Computed values

BaPtAuAs₂ (P4/nmm), neutral Pt-on-As antisite defect (PtAs) (5-fold site), 30-atom simulation cell, with respect to the elemental phases
functional: r²SCAN
E_f: 1.32 eV

Ca3Mg7Ag4 (C2/m), neutral Mg interstitial, 42-atom cell, from the pure elements
functional: optB88-vdW
remark: doubtful: it includes the strain energy of another functional's geometry
E_f: 0.67 eV

Ba₂HgPSb (P1̄), neutral Hg vacancy (VHg), 30-atom simulation cell, with respect to the elemental phases
functional: MACE-MPA-0 (machine-learned potential)
E_f: 1.20 eV

ZrV₂Te₆, Bi at the Te position (Bi(Te)) (next to 2 V and 1 Zr) in a sheet, 1-in-18 replacement
functional: HSE
electronic DOS in a window of about ±0.4 eV centered on the Fermi energy: 0.218 states/eV per atom
degree of spin polarisation around EF: 15.99 %
largest on-site spin moment: 2.057 μB